Calculated properties

| Compound | Space group | Case | Method | Remark | Result |
|---|---|---|---|---|---|
| α-quartz SiO2 | No. 154 | H(i)-C(Si) associate, charge +1, C1 symmetry, local vibrational mode: the 5th highest of 6, a bend or wag of H across its bond to O, in a phonon gap | DFT (r2SCAN) | its lab check passed, but had no case like this | harmonic vibrational frequency 1017 cm⁻¹ |
| β-Si3N4 | P63/m | Sb on N's site, charge +1, spin 1/2, on the N site with 3 Si at a mean 1.74 Å, about Cs symmetry, nucleus: Si with 4 N at 1.70 to 1.84 Å, 4.99 Å from the atom with the most spin | hybrid DFT (HSE06) | this charge is never the stable one | integrated spin magnetization in the atom's Voronoi volume 0.005 electrons; s-orbital spin population in the atom's PAW sphere 0.001 electrons; site-projected net spin of p character (PAW sphere) 0.002 electrons; atomic d spin population ρd (PAW sphere) 0.001 electrons |